Computed values

crystal, space group, system, lab value, functional, remark, bulk modulus [GPa]
rock-salt ZrN, Fm-3m, -, bulk modulus = 248 GPa, DFT (PBEsol), -, 270
LiIrIn2, Fm-3m, -, -, PET-MAD-S 1.6 (machine-learned potential), -, 108
ordered Ta0.75Nb0.25, Fm-3m, -, -, DFT (PBEsol), -, 204
ordered Nb0.5Ta0.5B, P4/mmm, at the lattice parameters of NbTaC2, -, DFT (PBE), -, 338
Ba2LaNbO6, Fm-3m, on the lattice of Ba2LuNbO6, -, DFT (PBE), -, 196
VMoP2, P-6m2, -, -, MACE-MPA-0 (machine-learned potential), -, 161
AlRuO3, Pm-3m, -, -, r2SCAN meta-GGA, not the ground state, 214
MgMnO2, P3m1, -, -, PET-OMat-S (machine-learned potential), not the ground state, 107
NbSiC2, P3m1, -, -, DFT (PBE), -, 194
ordered WS1.5Se0.5, P3m1, -, -, GFN1-xTB (tight binding), -, 62
ordered Sn1.5GeSi0.5N4, C2/m, -, -, PET-OMat-S (machine-learned potential), -, 190
tetragonal PTO, -, -, "bulk modulus = 82.4 GPa (tetragonal perovskite, Birch-Murnaghan fit, K0' assumed 4.0, X-ray diffraction compression)", DFT (PBE), -, 64